We ran PBEsol on aluminium monoxycarbide (Al$_2$CO) [R$\bar{3}$m] and found that its bulk modulus is 194 GPa.